Computed values

HISS run on GaIn3Mg2O8 in R-3m finished: calculated direct gap Eg,dir = 4.620 eV